- solution-phase oxidation by HO₂⁻ of the Ge–Si linkage in Ge(SiH₃)(OH)₂–SiH₃ (a cluster mimicking SiGe, with water as solvent), 1 further explicit water, etchant at 1 mol/L, an alternative to the lowest path found, multistep oxidation: r2SCAN-D4/SMD//B3LYP-D4 (remark: this method missed its lab check; rough, as a constrained structure stands in for a saddle; with so few waters the separated reactants lie too high, so the etchant seems too reactive; ωB97M-V's barriers for Ge and SiGe are far above those from measured etch rates) Gibbs free energy of activation ΔG‡ at 25 °C for the greatest climb from the reactants or any previously reached minimum 20.4 kJ/mol
- gaseous MoH2Cl⁻, quintet, anion of: chlorodihydridomolybdenum: ωB97X-D3(BJ) harmonic vibrational frequency of mode 1 of 6 (ascending order) 184 1/cm, harmonic vibrational frequency of mode 2 of 6 (ascending order) 280 1/cm, harmonic vibrational frequency of mode 3 of 6 (ascending order) 303 1/cm, harmonic vibrational frequency of mode 4 of 6 (ascending order) 566 1/cm, harmonic vibrational frequency of mode 5 of 6 (ascending order) 1606 1/cm, harmonic vibrational frequency of mode 6 of 6 (ascending order) 1679 1/cm
- atomic O adsorbed on hydroxylated bixbyite In2O3(111), with 3.4 bridging OH per nm², coverage of 0.56 nm⁻²: r2SCAN+rVV10 (remark: not checked against measurements; a bond of the surface opens) adsorption energy, negative when adsorption is favourable -2.19 eV, energy of adsorption from half an isolated O₂ molecule 0.64 eV
- a-InGaZnO (In:Ga:Zn = 4:2:3), Zn atom (bonded to 4 O at 1.91 to 2.05 Å), defect-free, melt-quenched sample 1: LAK on r2SCAN geometries (remark: such values missed their lab check; a learned potential made the glass) zinc-67 quadrupolar coupling C_Q -13.0 MHz
- underdense amorphous InGaZnO₄ of density 5.53 g/cm³, Ga atom (neighbours O at 1.84, 1.87, 1.88 and 1.92 Å; nearest metal Ga at 2.82 Å; 2.29 Å from the defect) at an O vacancy (charge +2; the missing O was bonded to 1 Ga and 3 Zn; nearest metals Ga at 2.3 Å, Zn at 2.6 Å, Zn at 3.1 Å, Zn at 3.5 Å and Ga at 3.6 Å): LAK on r2SCAN geometries (remark: such values missed their lab check; a learned potential made the glass) quadrupole interaction constant C_Q of the ⁷¹Ga nucleus 33.5 MHz, electric field gradient asymmetry parameter 0.35
- Si(CH₃)₃* fragmentation step giving Si(CH₃)₂* + CH₃* on an Ir(111) slab: optB88-vdW//rev-vdW-DF2 (remark: the same calculation in rev-vdW-DF2 missed its lab check) barrier height from the adsorbed reactant to the transition state 0.39 eV
- the gas-phase ion-pair formation e⁻ + GeH2(OMe)2 → GeH2(OMe)⁻ + OCH3⁺ (rearranged) + e⁻: PBE0-D3(BJ)//ωB97X-D3(BJ) (remark: not checked against measurements) thermochemical threshold at 0 K 9.26 eV
- dissociation of adsorbed TiH(NH₂)F into adsorbed Ti(NH₂)F and H on the N/Ti-terminated TiN(100) surface: optB88-vdW//rev-vdW-DF2 (remark: the same calculation in rev-vdW-DF2 missed its lab check) barrier height from the adsorbed reactant to the transition state 1.15 eV
- ordered Ga₀.₁₂₅Al₀.₈₇₅N (space group Cm, No. 8), yttrium dopant on an aluminum site, chemically ordered alloy, 2a site, 4 N neighbors, mean bond length 1.90 Å: DD-RSH-CAM r_min(Y–N), charge state q = +1 2.13 angstrom, magnitude of the Y displacement from its lattice site for defect charge +1 0.15 angstrom, r_min(Y–N), charge state q = 0 2.15 angstrom, magnitude of the Y displacement from its lattice site for defect charge 0 0.06 angstrom
- interstitial O in amorphous In-Zn oxide (In:Zn = 1:3), at a site where it rests at charge 0 as a peroxide ion, with O bonded to Zn at 2.08 Å, In at 2.27 Å, and O bonded to Zn at 2.02 Å, Zn at 2.02 Å, Zn at 2.05 Å: HSE06 hybrid DFT (remark: a learned potential made the glass; not checked against measurements, and a related check on crystals missed; a single hole may be bound too weakly; one site in one model; includes a lasting rearrangement of the glass) effective U parameter (correlation energy) -1.07 eV
- Ag(NH₂OH)(H₂O)₃⁺ (aq), roughly seesaw, singlet, ligand bound by 1 amine N, protonated at O on N; ligand, in any protonation state: hydroxylamine: B3LYP-D4/C-PCM with no outer waters highest harmonic vibrational frequency 3845 1/cm
- clean (0001) surface of ruthenium, reaction [C4H10O3P]H* + RuCp2 → [C4H10O3P]Ru(C5H5)* + CpH (RuCp2 = bis(cyclopentadienyl)ruthenium) at a full inhibitor layer of butylphosphonic acid (bound by BuPO3H2 → PC4H10O3* + ½ H2; 5.7 per nm²), 1.57 nm² supercell: r2SCAN+rVV10 (remark: not checked against measurements; from a constrained structure, not a true saddle; the reference layer relaxed to a lower form) E_TS relative to the separated reactants 7.37 eV, activation barrier relative to the adsorbed state 7.93 eV